Computed values

| crystal | system | functional | result |
|---|---|---|---|
| pristine (-111) facet of m-HfO2 | C atom (bonded to H and 2 C; one of 2 alike) of intact adsorbed thiophene, adsorbed at a surface density of 0.76 × 10¹⁴ per cm² | r2SCAN+rVV10 | interatomic distance between bonded C and H atoms 1.08 Å; minimum C–C bond length 1.36 Å; longest C–C bond length 1.43 Å; height above the topmost non-hydrogen atom of the adsorbate-free surface 2.2 Å |
| hydroxylated α-Al2O3(0001), with 15.3 bridging OH per nm² | C atom (in a molecule with no bond to the surface; bonded to 3 H and C; one of 6 alike) of intact adsorbed SiH2(NHtBu)2, coverage 0.73 per nm² | r2SCAN+rVV10 | interatomic distance between bonded C and H atoms 1.09 Å; d_C-C 1.53 Å; height above the topmost non-hydrogen atom of the adsorbate-free surface 5.2 Å |